First-principles data

DFT-HSE06 predicts that PbHgSeTe (P63mc) has a theoretical electronic band gap of 0.90 eV.
DFT-PBE predicts that Mn4 Se1 Te3 (R-3m, #166) (+0.75% [0001] uniaxial strain) has a maximum spin magnetic moment on a single atom of 4.417 μ_B.